DFT results

[HSE06] wurtzite gallium nitride (#186), Li_{i}-Li_{Ga} pair, lowest-energy configuration for each charge state (remark: not checked against measurements): thermodynamic transition level ε(+1/0) relative to the valence band maximum at a hydrostatic volumetric strain of -1.5% = 0.236 eV, thermodynamic transition level ε(+1/0) relative to the valence band maximum at a hydrostatic volumetric strain of +1.5% = 0.289 eV, thermodynamic transition level ε(+1/0) relative to the valence band maximum under -2% biaxial strain in the (001) plane = 0.187 eV, thermodynamic transition level ε(+1/0) relative to the valence band maximum under +2% biaxial strain in the (001) plane = 0.207 eV, Fermi level above EV at which the stable charge state changes between +1 and 0, for the lowest-energy defect orientation at -1% strain under uniaxial stress along [100] = 0.202 eV, Fermi level above EV at which the stable charge state changes between +1 and 0, for the lowest-energy defect orientation at +1% strain under uniaxial stress along [100] = 0.236 eV
[r2SCAN] amorphous mixed oxide of indium, gallium and zinc in the atomic proportions 1:1:2, Zn atom (bonded to 4 O; 2.74 Å from the defect) at an O vacancy holding two H (charge 0; as two H on metals; the missing O was bonded to 2 In and 2 Zn; nearest metals Zn at 1.8 Å, In at 2.2 Å, In at 2.4 Å, Zn at 2.6 Å and Ga at 3.3 Å) (remark: not checked against measurements; a learned potential made the glass; with the core hole its sign may differ): initial-state zinc 1s core-electron binding energy minus its mean value in the film without defects = -0.33 eV, change in the atom's initial-state Zn 1s binding energy on introducing the defect = 0.22 eV
[rev-vdW-DF2] Ti_Ru defect 4.4 Å below the Ru(10-11) surface (remark: this method missed its lab check on pure metals): Ti_Ru defect formation energy with chemical potentials from solid Ti and solid Ru = -1.09 eV
[rev-vdW-DF2] NH3* → NH2* + H* on Mo(321) already carrying 3.6 × 10¹⁴ N(CH3)2/cm², 1.11 nm² surface supercell (remark: not checked against measurements): ΔEr (each adsorbed species calculated separately) = -1.35 eV
[r2SCAN] α-In2Se3-type Al2S2Se QL, atomic order S-Al-S-Al-Se (bottom first), ref. polar phase with the 4-coordinated metal on the bottom, AbCaB stacking with both metals 6-coordinated and the central anion centred, fully relaxed lattice (remark: not checked against measurements): energy relative to the polar phase = 345.15 meV per 5-atom cell
[r2SCAN on HSE06 geometries] monoclinic HfO2 (P21/c), W on Hf's site next to a vacancy of O, charge +1, spin 1/2, on the O site with 4 Hf at a mean 2.20 Å, about C1 symmetry, nucleus: Hf with 6 O at 2.03 to 2.25 Å, 3.38 Å from the atom with the most spin (remark: hardly checked against measurements for such a metal; the isotropic part lacks core polarization): isotropic component of the ¹⁷⁷Hf hyperfine tensor = -8.62 MHz, ¹⁷⁷Hf dipolar HFC A_dip (A∥ = A_iso + 2A_dip) = -1.04 MHz
[r2SCAN] RhSi (Pnma), Na migration by the vacancy mechanism, on Si's site, paired with a vacancy of Si, axes b < a < c (remark: not checked against measurements; the host rearranges differently round the pair and the lone vacancy): solute–vacancy binding energy (positive = attractive) = 0.56 eV
[r2SCAN+rVV10//rev-vdW-DF2] SiHCl2 on Si-terminated TaSi2(10-12) with 7.9 preadsorbed CH3 per nm², 1.53 nm² surface supercell (remark: the same calculation in rev-vdW-DF2 missed its lab check on clean surfaces; the surface itself rearranges; the layer rearranges into a higher form than its reference, and a lower one may exist; an adsorbed state may be short-lived; the layer has a lower arrangement that the search missed): formation energy (gas-phase references: HCl, SiH4, H2) = -1.79 eV, E_ads − E_ads(clean surface), positive if weaker = 0.78 eV